Simulation summary

pyridine adsorbed on β-Si3N4(0001) with 6.0 OH and 6.0 NH per nm², not dissociated, surface concentration 0.67E14 cm-2 | RPBE-D3//r2SCAN+rVV10 (remark: not checked against measurements; the surface is metastable, as it has a lower form) | adsorption energy E_ads (negative = exothermic) -0.73 eV